DFT results

formula  symmetry  method  magnetization M [μB per atom]
MnGe2Se4  R-3m  r2SCAN+rVV10  0.00